Calculated properties

GaAlB2N4 [Cm, #8]
functional: TPSSh
theoretical bandgap energy: 4.7 eV

GaAl2As2Sb [I-4m2, #119]
functional: PBEsol
transverse acoustic velocity v_T in polycrystalline form: 2.851 km s⁻¹
Debye temperature Θ_D from the average sound velocity: 323.6 K

BaAl2SiSe6 [P1, #1], -1.2% (010) biaxial strain
functional: MACE-MPA-0 (machine-learned potential)
remark: without LO-TO splitting
highest-frequency Γ mode without LO–TO splitting: 408 cm⁻¹

Cs2Rb2BeAsP [R3m, #160]
functional: BEEF-vdW
heat of formation: -0.4 eV/atom

AgHg2GaS4 [I-42m], +1% biaxial strain in the (001) plane
functional: r2SCAN
volume: 24 Å3/atom

GaAl2P3 [P31m, #157]
functional: r2SCAN
lowest Γ-point phonon frequency excluding acoustic modes (imaginary reported as negative): 99.69 cm⁻¹
mean κ_lat (T = 300 K): 42.59 W/(m·K)
in-plane (⊥ c) lattice thermal conductivity at 300 K: 44.25 W/(m·K)
κ_ph ∥ c at 300 K: 39.28 W/(m·K)
Tr(κ_L)/3 at 300 K with zero isotopic mass variance: 43.48 W/(m·K)

SrTaP2O8 [C2/m, #12], +2% (001) biaxial strain
functional: MN15-L
density of states within about 0.4 eV of the Fermi energy: 0.256 states/eV per atom

Pt3Cd2Cu [P-3m1, #164], with the lattice vectors of Pt3Ag2Cu
functional: r2SCAN
lowest Γ-point phonon frequency excluding acoustic modes (imaginary reported as negative): 32.36 cm⁻¹